12R-PbI2 (R-3m), sheet, 3 layers / PBE+D3 / electron affinity (EA) 3.79 eV
Hf2TiMoC4 (C2/m), (010) surface, 7.9 Å film / DFT (r2SCAN) / work function Φ 3.54 eV
KI (Fm-3m), (001) surface, 10.8 Å film / HSE06@PBE / electron affinity (EA) 1.58 eV [expt.: KI (Fm-3m): electron affinity 1.2 eV]
β-plumbous oxide, two-dimensional crystal, thickness of 3 layers / PBE+D3(BJ) / cleavage energy Ecl 0.42 J/m^2